DFT results

* orthorhombic InGa₃PSb₃ (space group Amm2), under biaxial strain of +1.5% in the (100) plane: PBE0 (remark: doubtful) extinction coefficient at 589 nm 0.334
* rhombohedral MnPt₃O₈ (space group R3̄m): rev-vdW-DF2 energy at which optical absorption first reaches 10 per micrometre 2.025 eV, reflectance at 589 nm 33.83 %, refractive index at a wavelength of 589 nm 3.679, extinction coefficient at 589 nm 0.589, refractive index at a wavelength of 193 nm 1.845, extinction coefficient at 193 nm 1.623
* orthorhombic Y₂Pt₂In (space group Immm), with the lattice vectors of Y₂Ni₂In: DFT (PBEsol) average DOS within approximately ±0.2 eV of the Fermi level 0.648 states/eV per atom
* monoclinic Ta₈Nb₃ (space group C2/m), pressurized to 1.5 GPa: r2SCAN meta-GGA longest Nb bond length in the first coordination shell 2.864 Å, volumetric strain -0.750 %